Calculated properties

With a mean-field microkinetic model on RPBE//rev-vdW-DF2 (worse than guessing on published processes), we obtain for thermal ALD of Pt on Pt(111) from CpPtMe3, then CH3CH2OH (doses: 10 Pa for 2 s then 100 Pa for 10 s, with 5 s purges) (remark: this model missed its lab check; the precursor already loosens a ligand as it lands; the model has no sink for the precursor's carbon, so any that stays limits growth; no growth of Pt; that may be false, as this functional puts deposition too far uphill) a net growth per cycle of platinum at a deposition temperature of 100 °C of 0.00 atoms/nm², a net growth per cycle of platinum at a deposition temperature of 200 °C of 0.00 atoms/nm², a net growth per cycle of platinum at a deposition temperature of 300 °C of 0.00 atoms/nm² and a net growth per cycle of platinum at a deposition temperature of 400 °C of 0.00 atoms/nm².